According to DFT-PBE, lithium ferrophosphate (space group I-4, No. 82) (non-spin-polarized) has an E − E_FM (reference started ferromagnetic) of 2570 meV per Fe atom.
At the DFT-PBEsol level, Cr3S4-type triiron tetraselenide (non-spin-polarized) (remark: doubtful: it includes the strain energy of another functional's geometry) shows an E − E_FM (reference started ferromagnetic) of -10.95 meV per Fe atom.
At the DFT-PBEsol level, C15 LuFe2 (non-spin-polarized) (remark: doubtful: it includes the strain energy of another functional's geometry) shows an E − E_FM (reference started ferromagnetic) of 176.0 meV per Fe atom.
According to DFT-PBE, Fe2InO4 (space group R-3m, No. 166) (↑↓↑↓ spin stacking of (10-10) planes) (remark: doubtful: it includes the strain energy of another functional's geometry) has an E − E_FM (reference started ferromagnetic) of -117.8 meV per Fe atom.